Computed values

* interstitial-type N defect near the boundary of non-crystalline Al₂O₃ on non-crystalline InGaZn₄O₇, 1.7 Å into amorphous InGaZn₄O₇ from interface 1, bonded to 1 Al + 2 O at charge +3 and to 1 O + 3 Zn at charge -1: HSE06 (remark: one site in one model; shallow levels aren't counted; a more oxidized form may be more stable; its depth differs with its charge) preferred charge state for a Fermi level at the valence band top of amorphous InGaZn₄O₇ 3 e, q(EF = E_CBM), a-InGaZn₄O₇ 2 e